First-principles data

YAuO₂ in P6₃/mmc, hexagonal; MACE-MPA-0+D3(BJ) (machine-learned potential); ΔH_f: -2.36 eV atom⁻¹
Ru₄RhAl₅ (101) in P4/mmm, tetragonal, 8.7 Å thick film; HSE12s+SOC; density of electronic states g(E) within roughly 0.2 eV on either side of the Fermi level: 0.264 states/eV per atom